Simulation summary

crystal  symmetry  case  theory  remark  result
cubic PbAu4Na  F-43m  -  r2SCAN meta-GGA  -  net spin moment 0.00 μB/atom
α-NdB3O6  -  -  HSE06 hybrid DFT  4f levels left out  theoretical VBM–CBM gap 7.38 eV
monoclinic GdBrCl2  C2/m  -  r2SCAN+rVV10  -  D_calc 3.96 g/cm³; energy relative to competing phases 52 meV/atom; cohesion energy 4.55 eV per atom
orthorhombic PbRbBr3  Pnma  -  HSE06 hybrid DFT  -  theoretical VBM–CBM gap 2.86 eV
Si(111) terminated with 2/3 I and 1/3 OH under −1% strain  -  -  VASP (PBE)  -  grafting energy -0.493 eV per site; ionization potential 4.89 eV
Tl2Si4O9  P-3  -  r2SCAN meta-GGA  -  volume per atom 16.8 Å³/atom
rhombohedral HeTi8C4  R-3m  -  r2SCAN meta-GGA  -  net spin moment 0.00 μB/atom
AlSi5As8  P-42m  -  r2SCAN meta-GGA  -  D_calc 4.15 g/cm³; energy relative to competing phases 114 meV/atom; cohesion energy 3.64 eV per atom; density of states at the Fermi level 0.28 per eV per atom
tetragonal Pd6YCa  P4/mmm  -  r2SCAN meta-GGA  -  volume per atom 17.1 Å³/atom
tetragonal Pb2Pd  I4/mcm  -  r2SCAN meta-GGA  -  net spin moment 0.00 μB/atom
orthorhombic IrZrB4  Cmmm  -  r2SCAN meta-GGA  -  ΔHf -0.55 eV per atom
LaZn2  Imma  (011) surface  RPBE  -  DFT (RPBE) adsorption energy for H* -0.48 eV
triclinic Al2GeSiSe6  P1  -  r2SCAN+rVV10  -  D_calc 3.90 g/cm³; energy relative to competing phases 71 meV/atom; cohesion energy 3.88 eV per atom
MnP-type PdGe  -  -  r2SCAN+rVV10  -  D_calc 9.32 g/cm³; energy relative to competing phases -31 meV/atom; cohesion energy 4.69 eV per atom; density of states at the Fermi level 0.26 per eV per atom
tetragonal CaB2C2  I4/mcm  -  r2SCAN+rVV10  -  theoretical VBM–CBM gap 0.64 eV
germanium pair defect in GaN  -  -  VASP (PBE+U)  -  defect energy level relative to the valence band maximum 1.105 eV; luminescence photon energy 1.89 eV; radiative electron capture coefficient 1.74 10⁻¹³ cm³/s
MgTaN2  R-3m  -  r2SCAN meta-GGA  -  volume per atom 10.4 Å³/atom
rhombohedral Rh5Nb  R-3m  (01-12) face  DFT (PBE)  -  γ_surf 2.26 J/m^2
TiPt3  Pmmn  neutral Ti vacancy  DFT (PBE)  -  vacancy-induced change in total magnetic moment 0.00 Bohr magnetons
C in Al6Ga30N36  -  -  HSE06 configuration-coordinate curves (equal parabolas), with PBE+U band edges corrected to HSE06  -  hole capture barrier 0.238 eV
tetragonal LaNaCs2Br6  I4/m  -  HSE06 hybrid DFT  -  theoretical VBM–CBM gap 5.64 eV
hexagonal Ta3LaB2  P6/mmm  -  r2SCAN+rVV10  -  net spin moment 0.00 μB/atom
hexagonal ZrHf3CsN5  P6_3mc  -  r2SCAN+rVV10  -  D_calc 10.03 g/cm³; energy relative to competing phases 29 meV/atom; cohesion energy 6.82 eV per atom; density of states at the Fermi level 0.06 per eV per atom
AgMg (B2) at Mg richness 0.1  -  -  PBE surface energies in the Wulff construction  -  dominant-facet area fraction 77.9 %
gamma-Ca2SiO4  Pnma  -  r2SCAN+U ΔSCF, scaled to measurement  -  est. lowest Eu(II) 4f-to-5d transition energy in absorption 1.87 eV
tetragonal Cu9K2S6  P422  -  the learned potential PET-MAD, at its own relaxed structure and not DFT's  -  average atomic volume at the MLIP-relaxed geometry 16.83 Å³/atom; formation energy E_f from a purely MLIP-based relaxation -0.477 eV per atom; energy above the convex hull after relaxation with a machine-learned potential alone 21 meV/atom
ullmannite-type PdSbS  -  (100) face  r2SCAN+rVV10  -  γ_surf 0.69 J/m^2
trigonal Bi4Pt3Te2  P31m  -  rev-vdW-DF2  -  volume per atom 26.7 Å³/atom
TaC on 2.5 nm HfO2 and 0.5 nm SiO2, oxygen plane with 3 C, contact plane with 4 W  -  -  DFT (PBE)  -  interface separation work (W_sep) 8.37 J/m^2
cubic SnCoHf  F-43m  O_i center  r2SCAN meta-GGA  -  O binding energy (one added atom) 2.51 eV; partial atomic volume of a single added O atom 7.7 Å^3; O-induced change in net cell magnetic moment (one atom added) 1.59 Bohr magnetons
Ba2Ir  Fm-3m  (111) surface  DFT (PBE)  -  vacuum work function 2.09 eV
Si: the Si(001) surface with 1 N and 3 O added, structure fca786  -  -  Ours   (PBEsol)  -  E − E_initial -4.55 eV